An In atom (with a share of the trapped electrons; neighbours O at 2.14, 2.20 and 2.38 Å; nearest metal Zn at 2.75 Å; 3.74 Å from the defect) at an O vacancy holding one H (charge -1; as H on metal; the missing O was bonded to 2 In and 1 Ga; nearest metals Ga at 1.7 Å, In at 1.9 Å, Ga at 3.3 Å, Zn at 3.6 Å and In at 3.7 Å) in low-density a-InGaZnO4 model with ρ = 4.75 g·cm⁻³ was studied in DFT (r2SCAN) (remark: a learned potential made the glass; it may ionize in a larger cell; metals trap two of the electrons, and in HSE06 such forms are almost never as stable as charge +1), where its sphere-projected s population difference for the same atom (defective minus defect-free) equals 0.29.